Q: What does PBEsol give for the hexagonal Gd₂O₃ (0001) surface [P3̄m1] (11.7 Å film)?
A: The CBM depth below vacuum is 2.9 eV.
In experiments on Gd2O3 (Ia-3), the electron affinity is 2.5 eV.

Q: What does r2SCAN give for As substituting for Te (site 1 of 4) in a sheet of SnGeSb4Te8 (1 in 16) (remark: doubtful)?
A: The E_vac − E_F is 5.0 eV.

Q: What does HSE06 give for Ti₂Fe [I4/mmm]?
A: The average DOS within approximately ±0.2 eV of the Fermi level is 0.711 states/eV per atom and the ⟨v_F⟩ is 3.435 10⁵ m/s.

Task: estimate the PET-OMat-S (machine-learned potential) result for a neutral Na interstitial in NaAlP2S6 [Fdd2] (40-atom cell, from the pure elements).
Answer: energy of formation -1.6 eV

Task: estimate the r2SCAN result for neutral antisite Br on the I sublattice (BrI) in KIBr₆ [C2/m] (40-atom cell, from the pure elements).
Answer: energy of formation 0.4 eV

Task: estimate the optB86b-vdW result for MgAg2TiSe4 [I-4] (remark: doubtful: it includes the strain energy of another functional's geometry).
Answer: formation enthalpy -0.7 eV/atom

Q: What does r2SCAN give for neutral O in an interstitial position (Oᵢ) in In₄Ga₃AlSb₈ [Cm] (32-atom cell, from the pure elements)?
A: The energy of formation is -2.3 eV.

Q: What does B3LYP give for Bi incorporated on the Hg sublattice (BiHg) in MgHgO₂ [R3̄m] (1 in 13)?
A: The theoretical largest E_g near the Fermi energy is 1.256 eV, the theoretical energy gap between occupied and unoccupied states is 1.132 eV, the total magnetization of the cell is 1 μB and the highest spin magnetic moment among all atomic sites is 0.100 μB.

Task: estimate the r2SCAN+D3(BJ) result for Zr₃Se₄Te₂ [C2/m].
Answer: volume per atom 28 A^3/atom

Q: What does vdW-DF2 give for a neutral Rh-on-Sb antisite (site 3 of 3) in La2Rh3AuSb4 [P-4m2] (30-atom cell)?
A: The average DOS within approximately ±0.4 eV of the Fermi level is 0.619 states/eV per atom.

Q: What does HSE06 give for Pt incorporated on the Ag sublattice (PtAg) (site 2 of 8) in Ag₈CuIn₅ [P3m1] (12.5% Pt)?
A: The average DOS within approximately ±0.4 eV of the Fermi level is 0.277 states/eV per atom.

Task: estimate the r2SCAN result for In₂Ga₂Te₃S₃ [Cm].
Answer: theoretical E_g 0.7 eV